HSE run on W5Ta in P4/mmm, +2% biaxial strain in the (001) plane finished: density of electronic states g(E) within roughly 0.2 eV on either side of the Fermi level = 0.264 states/eV per atom
HSE run on Nb3P2 in P4/mbm, on the lattice of Nb3B2 finished: density of electronic states g(E) within roughly 0.2 eV on either side of the Fermi level = 0.437 states/eV per atom
AM05 run on YAgCd in C2/m finished: density of electronic states g(E) within roughly 0.2 eV on either side of the Fermi level = 0.619 states/eV per atom
TASK run on titanium(II) oxide in P6̄2m, No. 189 finished: density of electronic states g(E) within roughly 0.2 eV on either side of the Fermi level = 0.095 states/eV per atom
GGA-PBEsol run on Al₆Mg₂N in Fm3̄m, No. 225 finished: density of electronic states g(E) within roughly 0.2 eV on either side of the Fermi level = 0.506 states/eV per atom
GGA-PBEsol run on V₂Ni₂Se₃S₃ in Pm, No. 6 finished: density of electronic states g(E) within roughly 0.2 eV on either side of the Fermi level = 0.602 states/eV per atom
GGA-PBEsol run on Cd₈NbTi in P4/m, No. 83, fixed TiNbAu₈ cell finished: density of electronic states g(E) within roughly 0.2 eV on either side of the Fermi level = 0.924 states/eV per atom, degree of spin polarisation around EF = 26.77 %, maximum site-projected spin moment = 0.553 μ_B
LDA run on Al₃Rh₂Fe in P4/mmm, No. 123, +5.4% shear, axes [100] and [001] finished: density of electronic states g(E) within roughly 0.2 eV on either side of the Fermi level = 0.532 states/eV per atom
GGA-PBEsol run on ε1-tricopper germanide, biaxial ε∥ = -1%, (001) plane finished: density of electronic states g(E) within roughly 0.2 eV on either side of the Fermi level = 0.276 states/eV per atom, strain energy per atom = 1.800 meV per atom, avg. in-plane stress (+ = tension) = -2.065 GPa
LDA run on ordered Hf₀.₅Ti₁.₅Si in Fmm2, No. 42 finished: density of electronic states g(E) within roughly 0.2 eV on either side of the Fermi level = 0.533 states/eV per atom
GGA-PBEsol run on Pt₄Co₂FeMn in Pmm2, No. 25 finished: density of electronic states g(E) within roughly 0.2 eV on either side of the Fermi level = 0.902 states/eV per atom, degree of spin polarisation around EF = -7.68 %, maximum site-projected spin moment = 3.520 μ_B
GGA-PBEsol run on AgPd₂La₂ in Cmmm, No. 65, fixed La₂Ni₂Ag cell finished: density of electronic states g(E) within roughly 0.2 eV on either side of the Fermi level = 0.662 states/eV per atom
r²SCAN run on GeIn₂S₄ in I4̄m2, No. 119 finished: density of electronic states g(E) within roughly 0.2 eV on either side of the Fermi level = 0.122 states/eV per atom
r²SCAN run on Cu₃Ag₄Co in P3m1, No. 156, biaxial ε∥ = -1.5%, (101̄0) plane finished: density of electronic states g(E) within roughly 0.2 eV on either side of the Fermi level = 0.382 states/eV per atom, degree of spin polarisation around EF = -28.73 %, maximum site-projected spin moment = 2.046 μ_B, strain energy per atom = 3.050 meV per atom, avg. in-plane stress (+ = tension) = -2.497 GPa
HSE run on NbMoTe4 in Amm2 finished: density of electronic states g(E) within roughly 0.2 eV on either side of the Fermi level = 0.379 states/eV per atom
PBEsol+D3(BJ) run on SnAg in P6₃/mmc, No. 194 finished: density of electronic states g(E) within roughly 0.2 eV on either side of the Fermi level = 0.368 states/eV per atom, average Fermi velocity = 11.41 10⁵ m/s
GGA-PBEsol run on ZnFeLa₂O₆ in R3̄, No. 148 finished: density of electronic states g(E) within roughly 0.2 eV on either side of the Fermi level = 0.573 states/eV per atom, degree of spin polarisation around EF = -99.95 %, maximum site-projected spin moment = 1.702 μ_B
HSE run on SnAlRu₃Y in P6̄m2, No. 187 (remark: doubtful) finished: density of electronic states g(E) within roughly 0.2 eV on either side of the Fermi level = 0.581 states/eV per atom
PBEsol+SOC run on BaNi3Si in P4/nmm, on the lattice of BaAu3Si finished: density of electronic states g(E) within roughly 0.2 eV on either side of the Fermi level = 1.398 states/eV per atom, maximum site-projected spin moment = 0.261 μ_B, maximum absolute site-resolved orbital moment m_orb = 0.049 μ_B
r2SCAN+rVV10 run on PbMgNaCs in Ama2, No. 40, +0.75% uniaxial deformation along [001] (remark: doubtful: the average over energy may be far from the value at the Fermi level itself, and can even change the other way) finished: density of electronic states g(E) within roughly 0.2 eV on either side of the Fermi level = 0.321 states/eV per atom
WC run on Ti8Ge in I4/mmm finished: density of electronic states g(E) within roughly 0.2 eV on either side of the Fermi level = 1.242 states/eV per atom
r2SCAN+SOC run on Cr3Ge in Pm-3n finished: density of electronic states g(E) within roughly 0.2 eV on either side of the Fermi level = 0.717 states/eV per atom
rSCAN run on WTiCSi in R3m, No. 160, (0001) in-plane biaxial strain of +2.4%, no out-of-plane cell relaxation finished: density of electronic states g(E) within roughly 0.2 eV on either side of the Fermi level = 0.653 states/eV per atom, average Fermi velocity = 3.635 10⁵ m/s
HSE run on Pt5Cu in P4/mmm finished: density of electronic states g(E) within roughly 0.2 eV on either side of the Fermi level = 0.955 states/eV per atom, Hill shear modulus = 48.56 GPa, Young's modulus E in the Hill approximation = 136.7 GPa, single-crystal elastic constant C11 = 329.1 GPa, single-crystal elastic constant C12 = 193.8 GPa, single-crystal elastic constant C13 = 221.0 GPa